[r2SCAN+rVV10//rev-vdW-DF2] formation of Ir(acac)* and acac* from Ir(acac)2* on Ir(100), acac: acetylacetonate (remark: the same calculation in rev-vdW-DF2 missed its lab check; the barrier may be far too high, as the path may not begin at the reactant's lowest pose): activation barrier from the adsorbed reactant = 0.76 eV
[r2SCAN+rVV10//rev-vdW-DF2] the reaction CH3CCHC* → CH2CCHC* + H* on Si-terminated HfSi(210) (axes b < c < a) (remark: the same calculation in rev-vdW-DF2 missed its lab check): activation barrier from the adsorbed reactant = 0.99 eV